{"formula": "β-Si3N4(0001) (NH2: 6.0 nm⁻², NH: 6.0 nm⁻²)", "case": "etch step (*N)2(*NH)Si(SH) + HCl(g) → (*N)2(*NH)SiCl + H2S(g) (HCl replacing SH), 1.50 nm² supercell", "xc": "r2SCAN+rVV10", "remark": "this method missed its lab check on barriers; a higher saddle may lie on the way; a lower path may exist; the saddle may be that of another motion", "ΔETS vs. isolated reactants [eV]": 1.23, "backward barrier from the surface-bound products [eV]": 1.87}